- SiO2 on the polar faces of 4H-SiC, C vacancy with 3 N in place of 3 Si beside it (charge +3; 3.7 Å into the 4H-SiC from the interface at the Si face (0001) of 4H-SiC; nearest its centre are C at 1.8 Å, N at 2.3 Å and Si at 2.4 Å) in a stack: PBEsol on HSE06 geometries (remark: atoms' shifts narrowly missed their lab check; one small model of the interface; includes a wider rearrangement of the stack; atoms move off their sites) initial-state contribution to the defect-induced C 1s binding-energy shift of an atom 1.8 Å from the defect's center 3.86 eV, initial-state contribution to the defect-induced Si 2p binding-energy shift of an atom 2.4 Å from the defect's center 1.55 eV, initial-state contribution to the defect-induced C 1s binding-energy shift of an atom 2.6 Å from the defect's center 3.83 eV, initial-state contribution to the defect-induced C 1s binding-energy shift of an atom 2.9 Å from the defect's center 2.39 eV, initial-state contribution to the defect-induced C 1s binding-energy shift of an atom 3.0 Å from the defect's center 2.37 eV, initial-state contribution to the defect-induced Si 2p binding-energy shift of an atom 3.1 Å from the defect's center 1.37 eV